Formula, Space group, Case, Functional, Remark, Result
InSb-I, -, "C at an interstitial site, chemical potentials referenced to the elemental phases", r²SCAN+rVV10 with HSE06 band edges, an unsure finite-size correction; a lower state may be missing; not checked against measurements, "defect formation energy at mid-gap 4.67 eV; energetically most favorable charge state, Fermi level halfway between VBM and CBM 1 e"
monoclinic ZrO2, -, "C-Ti pair (C_O–Ti_Zr), charge -2, at a 4-fold site of O, C1 symmetry, local vibrational mode: the only one, mainly a stretch of Ti-C", RPBE at r²SCAN's lattice, "its lab check passed, but had no case like this; the structure may be metastable in r2SCAN", harmonic frequency 847 1/cm
α-cristobalite SiO2(101) with 4.9 Si-CH3 per nm², -, "etch step (*O)3Si(CH3) + H2O(g) → (*O)3Si(OH) + CH4(g) (H2O replacing CH3), in-plane cell area of 1.63 nm²", HSE06-D3(BJ)//r²SCAN+rVV10 with a ωB97M-V cluster correction, not checked against measurements, E_ads = E(surface + reactant) − E(surface) − E(reactant) -0.33 eV; reaction energy ΔEr (free reactants → free products) -1.14 eV; energy of the adsorbed products relative to the separated reactants -1.24 eV; E_des of the gaseous product 0.09 eV
clean TiN (100) facet, -, "inhibitor layer of 1-octanethiol (bound by OctSH → C8H17S* + ½ H2), supercell area of 1.78 nm²", rev-vdW-DF2//r²SCAN+rVV10, r2SCAN+rVV10 missed its lab check on layers' densities and losses, reaction energy per additional molecule on increasing the coverage from 3.9 to 4.5 nm⁻² -1.56 eV; reaction energy per additional molecule on increasing the coverage from 4.5 to 5 nm⁻² -1.80 eV
gas-phase reaction Si(CH3)3(N(C(CH3)(NCH3))(CH3)) → Si(CH3)3(N(C(CH3)(N))(CH3)) + CH3, -, -, RPBE//PBE0-D3(BJ), -, ΔrH(298 K) 279.5 kJ mol⁻¹
Sc5Ge3, P6_3/mcm, crystal structure from r2SCAN, r²SCAN + spin-orbit coupling, -, G/A (ballistic) across (0001) 0.233 ×10¹⁵ S/m²; G/A (ballistic) across (10-10) 0.191 ×10¹⁵ S/m²; G/A (ballistic) across (11-20) 0.190 ×10¹⁵ S/m²; G/A (ballistic) across (10-11) 0.225 ×10¹⁵ S/m²
In2O3 in the amorphous state, -, "In atom (bonded to 6 O; to 5 O without the defect; 3.91 Å from the defect) at interstitial H (charge -1; as a hydroxyl; nearest metals In at 2.2 Å, In at 2.4 Å, In at 2.5 Å, In at 3.0 Å and In at 3.4 Å)", r2SCAN, "not checked against measurements; a learned potential made the glass; it may ionize in a larger cell; metals trap two of the electrons, and in HSE06 such forms are almost never as stable as charge +1; without the cell's charged background, about 0.2 eV higher per unit of positive charge; with the core hole its sign may differ", initial-state In 1s binding energy relative to the average for indium in the defect-free film 0.18 eV; initial-state In 1s core-level binding energy shift relative to the same atom in the defect-free structure -0.02 eV
free-standing rutile (P42/mnm) TiO2(101) slab with 6 cation layers, -, 2 adsorbed HF per face in a 2×1 cell (50 Å²), r²SCAN on r²SCAN+rVV10 geometries, not checked against measurements, "E_surf (mean of both faces, relative to the crystal and free HF at 0 K) 0.00 J m⁻²; reaction energy per HF taken up by the bare film (negative if exothermic) -1.925 eV"
amorphous InGaZnO4 (cooled at 3 K/ps), -, "Zn atom (bonded to 4 O at 1.96 to 2.12 Å), defect-free, quenched sample 3", HSE06 on r²SCAN geometries, such values missed their lab check; a learned potential made the glass, ⁶⁷Zn quadrupole coupling C_Q (eQV_zz/h) 26.0 MHz
amorphous Ga-Zn oxide (Ga:Zn = 1:2), -, "O atom (bonded to 4 Zn; to 3 Zn without the defect; 3.29 Å from the defect) at an O vacancy holding one H (charge -1; as H on metal; the missing O was bonded to 4 Zn; nearest metals Zn at 1.6 Å, Zn at 1.8 Å, Zn at 1.9 Å, Zn at 2.1 Å and Zn at 2.9 Å)", r2SCAN, "such values missed their lab check; a learned potential made the glass; it may ionize in a larger cell; metals trap two of the electrons, and in HSE06 such forms are almost never as stable as charge +1", ¹⁷O quadrupole coupling constant (C_Q) -2.61 MHz; electric field gradient asymmetry parameter 0.86
an adlayer of dmap on Ni/Si-terminated NiSi(111), -, "1.54 nm² cell, dmap: 1-dimethylamino-2-propoxide", RPBE//rev-vdW-DF2, not checked against measurements, "average formation energy per adsorbate at a coverage of 0.6 nm⁻², relative to gas-phase CH4, H2O, NH3 and H2 5.03 eV; average formation energy per adsorbate at a coverage of 1.3 nm⁻², relative to gas-phase CH4, H2O, NH3 and H2 5.22 eV; average formation energy per adsorbate at a coverage of 1.9 nm⁻², relative to gas-phase CH4, H2O, NH3 and H2 5.33 eV; average formation energy per adsorbate at a coverage of 2.6 nm⁻², relative to gas-phase CH4, H2O, NH3 and H2 5.37 eV; average formation energy per adsorbate at a coverage of 3.9 nm⁻², relative to gas-phase CH4, H2O, NH3 and H2 5.81 eV"
reaction cyclo[C(CH2CH3)CH2CHCHCHCH]* → PhEt* + H* on Ru(0001), -, PhEt: ethylbenzene, optB88-vdW//rev-vdW-DF2, not checked against measurements, "surface reaction energy ΔE, each adsorbate in its own cell -0.59 eV"
β-Si3N4(0001) slab terminated by 6.0 NH2 and 6.0 NH per square nanometer of surface, -, "Mo atom (in Cl3H3MoN2; bonded to N and 3 Cl, and to N of the surface) of the adsorbed product of the step N-MoCl4* + N2H4 → N-MoCl3(NHNH2)* + HCl (earlier: MoCl5 binds at N-H and loses Cl as HCl), θ = 0.67 nm⁻²", r²SCAN ΔSCF on r²SCAN+rVV10 geometries, not checked against measurements; the product may have lower forms; about the mean of a spin-split line; functionals disagree widely; less sure for a transition metal in a compound, core-level Mo 3d5/2 binding-energy shift (relative to Mo bonded to 6 C in gaseous hexacarbonylmolybdenum) -0.86 eV; initial-state part of the Mo 3d5/2 shift (relative to Mo bonded to 6 C in gaseous hexacarbonylmolybdenum) 0.15 eV; final-state (screening) part of the Mo 3d5/2 shift (relative to Mo bonded to 6 C in gaseous hexacarbonylmolybdenum) -1.01 eV
OH at the Se site of a free-standing CdI2-type (1T) ZrSe2 monolayer, -, -, dielectric-dependent range-separated hybrid r²SCAN, "a shallow level, mostly set by the cell's size; depends on the cell's size; one charge is never the lowest in HSE06 (negative U); such values missed their lab check", ε(+/0) − Ev 1.32 eV; Ec − ε(+/0) 0.50 eV; position of the +1/0 defect transition level relative to E_vac -5.18 eV
monoclinic (P21/c) HfO2 with Ca on 6.25% of the cation sites and Mo on 6.25% of the cation sites, -, "stress-free, one quasi-random Hf28Ca2Mo2O64 cell", HSE06 on r²SCAN+rVV10 geometries, not checked against measurements, energy above the polar orthorhombic phase (Pca2_1) -52.3 meV per formula unit
an interstitial N2 molecule in amorphous Ga2O3, -, "at a site beside a void where it rests at charge 0 as an N2 molecule, with N bonded to no metal, and N bonded to no metal, Fermi level at the conduction band minimum, against N2 gas", r2SCAN, a learned potential made the glass; not checked against measurements; without dispersion; one site in one model, formation energy of the defect in the 0 charge state 0.46 eV
amorphous SiOCN with 11 at.% H (Si40O40N18C10H14 model), -, "reaction Si-C + H2 → Si-H + H-C of one molecule with one Si-C bond, at one 1.93 Å bond picked as typical, with the attacked Si bonded to 1 O, 1 N and 2 C, and the leaving C to 4 Si at angles of 102°, 107° and 113° to the bond", r²SCAN+rVV10, "barely checked against measurements; the glass is a bond-switching model; other bonds change too; probably about 0.2 eV too low, to judge by coupled cluster on molecules", reaction barrier measured from the free molecule and the empty glass 2.77 eV; activation energy relative to the molecule's lowest-energy state next to the bond 0.97 eV
OH-terminated amorphous Ta2O5 (4.7 OH nm⁻²), -, "MoO2Cl2 adsorbed, supercell area of 1.27 nm²", rev-vdW-DF2//r²SCAN+rVV10, not checked against measurements; includes a surface proton's move; one patch of a glass that a learned potential made; the slab has a lower form, "molecular E_ads, negative for exothermic adsorption -1.54 eV"
Cd on Ga's site in free-standing monolayer GaS, -, -, r²SCAN+rVV10 + spin-orbit coupling, such values missed their lab check, ε(+/0) − Ev 0.15 eV; Ec − ε(+/0) 2.65 eV; position of the +1/0 defect transition level relative to E_vac -6.34 eV; ε(0/−) − Ev 0.95 eV; Ec − ε(0/−) 1.86 eV; position of the 0/-1 defect transition level relative to E_vac -5.54 eV
CH3F adsorbed on amorphous HfO2 with 6.7 OH per nm², -, "coverage 0.84 per nm², intact", r²SCAN+rVV10, "not checked against measurements; one small patch, and a learned potential made the glass", adsorption energy (negative if bound) -0.64 eV
Pca2₁ ZrO2 with Y on 12.5% and Mo on 6.25% of the cation sites, -, "no applied stress, Zr26Y4Mo2O64 quasirandom supercell (one configuration), homogeneous reversal via polar-spacer layer interchange", r²SCAN+rVV10, -, average anion displacement relative to the cations 0.512 angstrom; anion effective charge Z_eff averaged over its displacement -1.97 e
"Si(100)-(2×1), with one H on each dimer atom", -, "band of the wag of CH2 bonded to two C (one mode per cell) at the reacting site after the step Si-H* + Si(nPr)Cl3 → Si-Si(nPr)Cl2* + HCl, 1.2 nm² cell", rev-vdW-DF2, the product may have lower forms, harmonic vibrational frequency 1315 1/cm
Cu2O, Pn-3m, Ba on Cu's site, DD-RSH-CAM, a further charge may be stable; this method missed its lab check, upper limit of the stable charge-state range 1 e; lower limit of the stable charge states 0.00 e
C in an interstitial site of the Σ3 (111)[1-10] symmetric tilt boundary of CsCl-type RuAl, -, solute coverage 1.62 atoms/nm², r²SCAN + Landauer transport, this method missed its lab check on pure metals' clean boundaries; the solute hardly binds there; the solute's site lies off the boundary plane; may not be converged, additional specific resistance due to the solute 0.020 fΩ m²; AR 1.53 fΩ m²; mean electron reflection probability 67.9 %; area-normalized Landauer conductance 0.4454 ×10¹⁵ S/m²
gas-phase reaction Rh(allyl)(cod) → Rh(allyl) + cod, -, "cod: 1,5-cyclooctadiene", a collision-limit estimate on CCSD(T)//PBE0-D3(BJ), not checked against measurements, common logarithm of an upper bound on the high-pressure-limit rate constant in s⁻¹ at 200 °C -13.1; common logarithm of an upper bound on the high-pressure-limit rate constant in s⁻¹ at 300 °C -7.4; common logarithm of an upper bound on the high-pressure-limit rate constant in s⁻¹ at 400 °C -3.4
alpha-Al2O3, R-3c, "F on O's site, charge -1, atom: O with 3 Al at 1.81 to 1.85 Å and 1 F at 2.23 Å, 2.2 Å from the defect", HSE06 ΔSCF on r²SCAN geometries, such values missed their lab check, binding-energy shift of the O 1s photoemission peak from its position in the defect-free material -1.20 eV
oxygen vacancy in amorphous Ga–Zn–O (Ga:Zn = 1:1), -, independent structural model 5 with 162 atoms, DD-PBE0, a learned potential made the glass; not checked against measurements; corrected for the glass's own relaxation, "E_CBM − ε(+2/0), each charge state in its own ground-state site 0.69 eV"
Ir(acac)2 adsorbed on Al/Ir-terminated IrAl(110), -, acac: acetylacetonate, r²SCAN+rVV10//rev-vdW-DF2, the same calculation in rev-vdW-DF2 missed its lab check, "formation energy relative to Ir(s), CH4(g), H2O(g) and H2(g) 10.72 eV"
the gas-phase addition OsO4 + BH3 → OsH(O)3(BH2O), -, -, PBE0-D3(BJ)//ωB97X-D3(BJ), not checked against measurements, ΔrH(298 K) -76.7 kJ mol⁻¹
NiSi2, Fm-3m, "jump of one host Ni atom into a neighboring Ni vacancy, 3.81 Å jump with fractional vector 0, 0.5, 0.5", PBEsol + a wind-force scattering model, the same calculation in r2SCAN missed its lab check; the real crystal may never be dilute in its defects; may depend on the cell's size; its sign is often wrong in transition metals; the jump passes through an intermediate minimum, wind effective charge–resistivity product K for current along the hop direction (negative if the atom is pushed with the electrons) -222 μΩ-cm
the reaction Mo((CH3)3CN)2(N(CH3)2)* → Mo((CH3)3CN)2* + N(CH3)2* on Si-terminated hexagonal MoSi2(10-11), -, -, harmonic transition-state theory on r²SCAN+rVV10//rev-vdW-DF2, the same calculation in rev-vdW-DF2 missed its lab check on barriers, log10(kf/s⁻¹) at 200 °C 8.1; log10(kf/s⁻¹) at 300 °C 9.0; log10(kf/s⁻¹) at 400 °C 9.6; base-10 logarithm of the per-site reverse rate constant in s⁻¹ at 300 °C and unit coverages 3.4
Br/Ge(100)-(2×1) with Br-Ge-Ge-Br dimers, -, "etch step (*Ge)GeBr3 → *GeBr + GeBr2(g) (GeBr2 leaving; once the site has reacted with 2 Br2), in-plane cell area of 1.28 nm²", r²SCAN+rVV10, "includes the strain of a crowded layer; its k-points omit Γ, so the gap may be too wide", "computed band gap of the thin slab before the reaction step, including surface states 1.08 eV; computed thin-slab band gap including surface states at the transition state 0.84 eV"